First-principles data

Crystal, Space group, System, Theory, Remark, Result
zinc-blende GaP, F-43m, "Zn on Ga's site, charge -1, atom: P with 3 Ga at 2.34 Å and 1 Zn at 2.35 Å, 2.3 Å from the defect", PBEsol ΔSCF on r2SCAN geometries, "such values missed their lab check, which had only other elements; one k-point can split like atoms by about 0.3 eV", "EB(P 2p) − EB(P 2p, perfect crystal) -0.56 eV"
zinc-blende InP, F-43m, "(Mg_In + V_P) complex, charge 0, atom: P with 1 Mg at 2.45 Å and 3 In at 2.54 to 2.55 Å, 2.5 Å from the defect", r2SCAN ΔSCF, "such values missed their lab check, which had only other elements; one k-point can split like atoms by about 0.3 eV", "EB(P 2p) − EB(P 2p, perfect crystal) -0.35 eV; initial-state component of the phosphorus 2p XPS chemical shift, referenced to the defect-free host -0.44 eV; ΔEB(P 2p) due to final-state effects (vs. the pristine host) 0.09 eV"